- Mg2CoWO6 (R3, No. 146): PBEsol+U largest local spin magnetic moment μ_spin 2.654 Bohr magnetons
- MnPdPtO6 (P312): PBEsol+SOC largest local spin magnetic moment μ_spin 2.737 Bohr magnetons, max. abs. orbital moment on a single atom 0.020 Bohr magnetons